Simulation summary

rhombohedral GaSF (space group R3m), at 2 GPa
functional: DD-RSH-CAM
theoretical band gap: 5.81 eV

TiWNi2Zn2 (space group P-3m1)
functional: HSEsol+SOC
theoretical band gap: 0.00 eV

1T-TiS2 (space group P-3m1), +1.12% shear strain between [11-20] and [1-100]
functional: GFN1-xTB (tight binding)
theoretical band gap: 0.00 eV
measured: unstrained TiS2 (C6, P-3m1): optical gap 0.7 eV (298 K, Ti1+xS2, x near 0)

cubic InPdHfLi (space group F-43m)
functional: PBEsol+DMFT
theoretical band gap: 0.50 eV

rhombohedral Al3RhS6 (space group R-3), +1.6% uniaxial strain along [0001], other dimensions held
functional: HSE06
theoretical band gap: 2.01 eV

sphalerite-type CdSe
functional: SCAN0
theoretical band gap: 2.33 eV
measured: band gap 1.7 eV (zincblende, 300 K)

tetragonal CuNb2 (space group I4/mcm)
functional: PBEsol
theoretical band gap: 0.00 eV

trigonal GaAsSiTe (space group P3m1), on the lattice of GaAsSiSe
functional: LDA
theoretical band gap: 0.00 eV

tetragonal Cu2BaO2 (space group I4_1/amd), at 6 GPa
functional: PBEsol
theoretical band gap: 1.33 eV

Bi2Rh (space group C2/m)
functional: HSE06
theoretical band gap: 0.00 eV
measured: Bi2Rh (phase not stated): band gap 0 eV (a metal, no gap)

Y2WN4 (space group Fddd), on the lattice of La2WN4
functional: evGW@r²SCAN
theoretical band gap: 2.38 eV

tetragonal PbMgNa2Se4 (space group I-4), at 1 GPa
functional: r2SCAN
theoretical band gap: 1.39 eV